orthorhombic GeSe2 in Ibam, orthorhombic, on the lattice of SiSe2 | PBE+D3 | CBM effective mass 0.47 m_0
trigonal InAl2P3 in P3m1, trigonal | GW (G0W0@PBE) | computed E_gap 1.88 eV
rhombohedral RuNiAl4 in R-3m, rhombohedral | rSCAN | DOS within ~0.2 eV of E_F 0.524 states/eV per atom
WS2, sheet, +1% biaxial strain in its plane | Stillinger-Weber (force field) | E_strain 2.689 meV atom⁻¹ | average in-plane stress (tensile positive) 1.492 N/m